Compound; Symmetry; System; Method; Remark; Result
In-Ga-Zn oxide (amorphous, 2:2:1 metal atomic ratio); -; O atom (neighbours Ga at 1.86 Å (which has 4 O), In at 2.10 Å (5 O), In at 2.13 Å (6 O)), defect-free, quenched sample 5; LAK ΔSCF on r2SCAN geometries; "not checked against measurements; a learned potential made the glass"; core-level O 1s binding-energy shift (relative to its element's mean in the defect-free film) -0.11 eV
gas-phase reaction Si(CH3)3(NHSi(CH3)3) + Si(NH2)4 → Si(CH3)3(NHSi(NH2)3) + Si(CH3)3(NH2); -; "second reactant: a molecular model of an amino group; surface modeled: silicon nitride"; ωB97M-V//ωB97X-D3(BJ); not checked against measurements; activation enthalpy at 298 K (from separated reactants, singlet path) 159.3 kJ/mol
single Ru adatom on the Co(0001) surface whose outermost layer is one-quarter Ti; -; -; RPBE; the added element's arrangement is assumed; "distance to the nearest Ti atom (at the easiest hop's saddle) 2.26 Å; height above the clean surface's outermost atom (at the easiest hop's saddle) 1.58 Å; Bader charge (at the easiest hop's saddle) -0.40 e; magnitude of its Hirshfeld spin moment (at the easiest hop's saddle) 1.11 μB"
(101̄4)[12̄10] symmetric tilt grain boundary of hcp Ti; -; -; PBEsol + Landauer transport; "the same calculation in r2SCAN missed its lab check; its magnetic state is unsure"; "specific resistance 2.24 fΩ m²; mean electron reflection probability 61.1 %; Landauer conductance per area 0.2732 ×10¹⁵ S/m²"
a-In-Zn-O (cation ratio In:Zn = 1:1); -; O atom (bonded to 2 In and 2 Zn at 2.02 to 2.20 Å) (the lower in coupling of 2 such), defect-free, quenched sample 1; r2SCAN with semicore states; "such values missed their lab check; a learned potential made the glass"; quadrupole coupling C_Q of ¹⁷O -3.26 MHz
Σ3 (112)[1-10] symmetric tilt grain boundary in rock-salt TiN; -; -; RPBE; not checked against measurements; work of separation 2.38 J/m²
PdBi; P6₃/mmc; (11-20) top surface, current along [0001], single crystal with fully diffuse surfaces; r2SCAN + a Boltzmann size-effect model; "not checked against measurements; its bulk resistivity comes from a calculation that missed its lab check"; "thin-film resistivity at 295 K (5 nm thick) 28.9 μΩ cm; thin-film resistivity at 295 K (10 nm thick) 20.7 μΩ cm; thin-film resistivity at 295 K (20 nm thick) 16.4 μΩ cm"
the reaction AlH(N(CH3)2)2* → AlH(N(CH3)2)* + N(CH3)2* on Al-terminated RuAl(100); -; -; rev-vdW-DF2; -; "Al-N distance in the transition state (breaking bond) 3.10 Å; magnitude of the transition state's imaginary frequency (rigid slab) 150 cm-1; net Bader charge on the adsorbate in the transition state -0.52 e; zero-point correction to the forward barrier -0.08 eV"
aqueous Si(OH)₃-OSi(OH)₃ + F⁻ reaction (Si–O cleavage, SiO₂ cluster model); -; 3 further explicit waters, etchant at 1 mol/L, associative path; PBE0-D3(BJ)/SMD//B3LYP-D4; this method missed its lab check; "Gibbs energy of the reactant complex relative to the separated reactants (25 °C) -13.5 kJ/mol; Gibbs energy of the first transition state relative to the separated reactants (Si-F forms, 25 °C) 25.2 kJ/mol; Gibbs energy of the intermediate relative to the separated reactants (adduct, 25 °C) 10.9 kJ/mol; Gibbs energy of the second transition state relative to the separated reactants (Si-O breaks, 25 °C) 49.4 kJ/mol; Gibbs energy of the product complex relative to the separated reactants (25 °C) 15.9 kJ/mol"
HfO₂(1̄11) (monoclinic, fluorinated surface, 18.3 F/nm²); -; reaction Hf* + 4 F* + 2 Hacac(g) → Hf vacancy + HfF2(acac)2(g) + 2 HF(g) at a top Hf atom (originally bonded to already come out onto the surface, 6.3 Å from its site, and has 6 F), in a rebuilt form of the surface, 1.31 nm² cell; rev-vdW-DF2//r2SCAN+rVV10; "r2SCAN+rVV10 missed its lab check on which materials etch; the surface has many rebuilt forms, and lower ones may exist; the surface is metastable, as it has a lower form"; overall reaction energy per atom removed 1.90 eV
free-standing monolayer arsenene (buckled honeycomb); -; -; HSE06 hybrid DFT; -; computed band gap 2.27 eV
In-Ga-Zn oxide (amorphous, 4:1:1 metal atomic ratio); -; Zn atom (bonded to 4 O at 1.95 to 2.05 Å), defect-free, quenched sample 3; HSE06 on r2SCAN geometries; "such values missed their lab check; a learned potential made the glass"; quadrupole coupling C_Q of ⁶⁷Zn 10.0 MHz
wurtzite GaN; P63mc; interstitial H next to interstitial H, in its lowest form at each charge; HSE06 hybrid DFT; not checked against measurements; "relaxation volume (charge 0) 4.9 Å³; slope of the formation energy with tensile biaxial strain in the (001) plane (charge 0) -107 meV/%; slope of the formation energy with tensile strain under uniaxial stress along [100] (charge 0) -36 meV/%"
fluorinated α-Al2O3(0001), with 15.3 bridging F per nm², after adsorbing 1.5 HF per nm²; -; 1.37 nm² cell; r2SCAN+rVV10; a rebuilt layer, which a real surface needn't reach; "highest occupied level of the slab (relative to vacuum) -7.93 eV; lowest unoccupied level of the slab (relative to vacuum) -1.20 eV"
gaseous PCl2(OiPr)⁺; -; doublet, cation of: dichloro(isopropoxy)phosphine; ωB97X-D3(BJ); -; "highest Hirshfeld spin population on one Cl atom 0.15; Hirshfeld spin population on the isopropoxo ligand 0.16"
gas-phase reaction HfCl2(OiPr)2 → HfCl2(OiPr) + OiPr; -; -; a collision-limit estimate on r2SCAN-D4//PBE0-D3(BJ); not checked against measurements; "log10 of an upper bound on the high-pressure rate constant in s⁻¹ (200 °C) -34.6; log10 of an upper bound on the high-pressure rate constant in s⁻¹ (300 °C) -25.1; log10 of an upper bound on the high-pressure rate constant in s⁻¹ (400 °C) -18.4"